Calculated properties

amorphous SiO₂ with a methylated surface, used as a model of SiOCH, having 2.8 Si-CH₃ and 1.4 OH per square nanometer, dimethylbis(methylcyclopentadienyl)hafnium adsorbed, 1.45 nm² cell by optB88-vdW//r²SCAN+rVV10 (remark: not checked against measurements; one patch of a glass that a learned potential made; the slab may have a lower form) => molecular adsorption energy (negative if bound) -1.02 eV